Computed values

Bi$_{3}$O$_{3}$(OH)F$_{2}$ in No. 1 by HSE06 with spin-orbit coupling -> ΔE$_{valley}$ (VBM, HSE06) 73 meV, E$_{g}$^dir − E$_{g}$ (HSE06+SOC) 0.11 eV